{"compound": "As5In6P", "space_group": "P3m1", "method": "MACE-MPA-0 (machine-learned potential)", "remark": "without LO-TO splitting", "maximum zone-center phonon frequency (no LO-TO splitting) [cm^-1]": 302}
{"compound": "ordered In0.5Ga0.5N", "space_group": "P3m1", "system": "-1.5% uniaxial strain along [11-20]", "method": "MACE-MPA-0 (machine-learned potential)", "remark": "without LO-TO splitting", "maximum zone-center phonon frequency (no LO-TO splitting) [cm^-1]": 639}
{"compound": "GeBi2Te4", "system": "sheet, +1% biaxial strain in its plane", "method": "PET-OMAD-S (machine-learned potential)", "remark": "without LO-TO splitting", "maximum zone-center phonon frequency (no LO-TO splitting) [cm^-1]": 169}
{"compound": "BN2Sc", "space_group": "P3m1", "method": "PET-OMat-S (machine-learned potential)", "remark": "without LO-TO splitting", "maximum zone-center phonon frequency (no LO-TO splitting) [cm^-1]": 1105}
{"compound": "ordered Hf0.5Zr0.5O2", "space_group": "R-3m", "method": "PBEsol", "remark": "without LO-TO splitting", "maximum zone-center phonon frequency (no LO-TO splitting) [cm^-1]": 589}
{"compound": "C8NbTa5V2", "space_group": "P2/m", "method": "PET-MAD-S 1.6 (machine-learned potential)", "remark": "without LO-TO splitting", "maximum zone-center phonon frequency (no LO-TO splitting) [cm^-1]": 704}
{"compound": "GaN", "system": "2D sheet", "method": "r2SCAN", "remark": "without LO-TO splitting", "maximum zone-center phonon frequency (no LO-TO splitting) [cm^-1]": 733}
{"compound": "PbSn", "space_group": "R-3m", "system": "+3% biaxial strain in the (10-10) plane", "method": "MACE-MPA-0 (machine-learned potential)", "remark": "without LO-TO splitting", "maximum zone-center phonon frequency (no LO-TO splitting) [cm^-1]": 65}